First-principles data

We ran LAK on CsSnBrCl2 in P4/mmm, tetragonal and found that its harmonic average of the effective mass of holes over crystal directions is 0.084 m_e.
When Ca2Mg2As2IBr in Pmm2 (1 + 1 superlattice) is calculated with DFT (PBEsol), the harmonic average of the effective mass of holes over crystal directions is 1.745 m_e.
We ran rSCAN on CsKAl2F8 in P-4m2 (2 + 2 superlattice) and found that its harmonic average of the effective mass of holes over crystal directions is 5.334 m_e.
We ran DFT-LDA on ZrBr2Cl2 in P2, monoclinic (2 + 2 superlattice) (remark: doubtful) and found that its harmonic average of the effective mass of holes over crystal directions is 1.651 m_e.
When BaSrO4 in P4/mmm, tetragonal (1 + 1 superlattice) is calculated with rSCAN, the harmonic average of the effective mass of holes over crystal directions is 2.647 m_e.
When AlGaAs2 in P3m1, trigonal (2 + 2 superlattice) is calculated with PBE+D3, the harmonic average of the effective mass of holes over crystal directions is 0.180 m_e.
We ran GLLB-SC on Sn2S3Te in C2 (remark: doubtful) and found that its harmonic average of the effective mass of holes over crystal directions is 0.761 m_e.
When WMoSe2Te2 in P3m1, trigonal is calculated with PBE+rVV10L, the harmonic average of the effective mass of holes over crystal directions is 1.170 m_e.
We ran DFT (PBE) on Na2Bi2S3Se in Imm2 and found that its harmonic average of the effective mass of holes over crystal directions is 0.160 m_e.
We ran revPBE on MgCdS2 in I-42d, tetragonal and found that its harmonic average of the effective mass of holes over crystal directions is 0.551 m_e.
We ran DFT (PBEsol) on YScO3 in P-3m1, trigonal (2 + 2 superlattice) and found that its harmonic average of the effective mass of holes over crystal directions is 1.110 m_e.
When HfZrPd2Sn2 in P-4m2 (1 + 1 superlattice) is calculated with DFT (PBEsol), the harmonic average of the effective mass of holes over crystal directions is 0.540 m_e.
When In2GaAlSb2As2 in P-4m2, tetragonal (4 + 4 superlattice) is calculated with r2SCAN meta-GGA, the harmonic average of the effective mass of holes over crystal directions is 0.079 m_e.
We ran r2SCAN meta-GGA on wurtzite AlAs in P63mc and found that its harmonic average of the effective mass of holes over crystal directions is 0.328 m_e.
We ran r2SCAN meta-GGA on SrPbBiTaO6 in Cm, monoclinic (1 + 1 superlattice) (remark: doubtful) and found that its harmonic average of the effective mass of holes over crystal directions is 0.740 m_e.
When Pb2SSe in Pmn2_1, orthorhombic is calculated with rVV10 (remark: doubtful), the harmonic average of the effective mass of holes over crystal directions is 0.142 m_e.